{"compound": "ZnCdS2", "space_group": "R3m, no. 160", "system": "(11-20) surface plane, 8.0-Å-thick slab", "method": "PW91+U", "electron affinity [eV]": 4.12}
{"compound": "2H-AlP", "system": "(11-20) surface plane, 5.8-Å-thick slab", "method": "PBEsol", "electron affinity [eV]": 4.56}